1. ZnCo3Y3 (Cmcm): r²SCAN fractional change in magnetic moment per fractional change in volume 1.50, bulk modulus of elasticity 82.9 GPa
2. InAgY4 (P4/mmm): r²SCAN fractional change in magnetic moment per fractional change in volume -0.28, bulk modulus of elasticity 54.6 GPa
3. Co9ZrHf2 (R-3m): r²SCAN fractional change in magnetic moment per fractional change in volume 1.20, bulk modulus of elasticity 177 GPa
4. IrCoMnV (Pmmm): r²SCAN fractional change in magnetic moment per fractional change in volume 0.41, bulk modulus of elasticity 218 GPa
5. PdFeBa2O6 (Fm-3m): r2SCAN+U fractional change in magnetic moment per fractional change in volume 0.14, bulk modulus of elasticity 153 GPa
6. AlNiPt2 (Cmmm): r²SCAN fractional change in magnetic moment per fractional change in volume 2.97, bulk modulus of elasticity 220 GPa
7. ScZrNiZn (F-43m): r²SCAN fractional change in magnetic moment per fractional change in volume 5.59, bulk modulus of elasticity 112 GPa
8. Ru4Sr4O11 (Pm): r²SCAN fractional change in magnetic moment per fractional change in volume 0.05, bulk modulus of elasticity 155 GPa